Calculations on a sheet of Pt3SSe2Te3 with rev-vdW-DF2 (remark: doubtful) yield a vacuum work function of 5.24 eV. Calculations on a sheet of ZrTe2 (+1% uniaxial strain along a shortest lattice vector) with DFT (r2SCAN) yield a vacuum work function of 4.93 eV.